Calculated properties

amorphous InGaZnO4 of low density (5.53 g/cm³), O atom (bonded to 1 In, 1 Ga and 2 Zn; 3.32 Å from the defect) at interstitial H (charge +1; as a hydroxyl; nearest metals Ga at 2.4 Å, Ga at 2.5 Å, In at 2.7 Å, Ga at 2.8 Å and In at 3.5 Å) by LAK on r2SCAN geometries (remark: such values missed their lab check; a learned potential made the glass) → quadrupole coupling C_Q of ¹⁷O -3.01 MHz